Calculations on a C atom (bonded to 3 H and Al, and to W of the surface) of intact adsorbed AlMe2Cl on clean W(110) (surface concentration Γ = 0.88 nm⁻²) with PBEsol ΔSCF on r2SCAN+rVV10 geometries (remark: not checked against measurements; at best metastable, as a reacted form is lower) yield a ΔBE(C 1s) vs. C bonded to 3 H and Al in AlMe2Cl(g) (adsorbate-free surface work function added) of -1.63 eV.

With r2SCAN+rVV10, we obtain for a 5-atom Nb cluster on TiN(111) capped by 1 ML NH occupying the N sites of the following layer (lowest-energy geometry found, no chemical reaction with the support) (remark: this method missed its lab check; a much lower form may have been missed; a larger cell may hold a lower, longer shape; rests on an intact structure that is metastable against reacting with the surface; an idealized termination; the flat form isn't level) an energy per atom to break the cluster up completely into isolated adatoms on the surface of 0.42 eV, a detachment energy of one atom to an isolated adatom of 0.12 eV, an E_form per atom (vs. bulk metal) of 1.94 eV, an Eb = (E_slab + n E_atom − E_cluster/slab)/n of 4.82 eV and an energy to split into supported clusters of 3 and 2 atoms of 0.37 eV.

Calculations on Cu on the Ni site at the (111) twin boundary in MnP-type NiSi (1 solute atom per 1.14 nm²) with DFT-PBEsol (remark: not checked against measurements; the cut leaves faces that lie above the crystal's plain ones) yield a change in ideal work of separation per segregant atom, Rice-Wang thermodynamic model, segregant remaining at its as-fractured site (negative if embrittling) of -0.12 eV.

Calculations on an O atom (bonded to 2 In, 1 Ga and 1 Zn; 3.12 Å from the defect) at interstitial H (charge -1; as a hydroxyl; nearest metals Zn at 2.3 Å, Zn at 2.4 Å, Zn at 2.5 Å, Zn at 2.6 Å and In at 2.8 Å) in amorphous In-Ga-Zn oxide (In:Ga:Zn = 2:1:3) with DFT-r2SCAN (remark: such values missed their lab check; a learned potential made the glass; metals trap two of the electrons, and in HSE06 such forms are almost never as stable as charge +1; includes a lasting rearrangement of the glass) yield a ¹⁷O quadrupole coupling C_Q (eQV_zz/h) of 2.60 MHz and an asymmetry parameter of the nuclear quadrupole interaction of 0.23.